DFT results

4H-SiC (space group P63mc), Mg on Si's site next to vanadium (V, which isn't a vacancy) on Si's site, 4H polytype, charge 0, spin 1/2, on the hexagonal site of Si and the quasi-cubic site of Si, about C1 symmetry, nucleus: C with 3 Si at 1.85 to 1.86 Å and 1 Mg at 2.16 Å, with the most spin by PBEsol on HSE06 geometries -> isotropic ¹³C hyperfine coupling constant 22.8 MHz, dipolar ¹³C hyperfine coupling constant T (A∥ = a_iso + 2T) 31.2 MHz, integrated spin magnetization in the atom's Voronoi volume 0.330 electrons
C (space group Fd-3m), Mo on C's site, charge +1, spin 1/2, about C2v symmetry, nucleus: C with 4 C at 1.50 to 1.56 Å, 2.63 Å from the atom with the most spin, mean of 4 alike by DD-PBE0 on HSE06 geometries -> isotropic ¹³C hyperfine coupling constant 25.9 MHz, dipolar ¹³C hyperfine coupling constant T (A∥ = a_iso + 2T) 2.23 MHz, integrated spin magnetization in the atom's Voronoi volume 0.016 electrons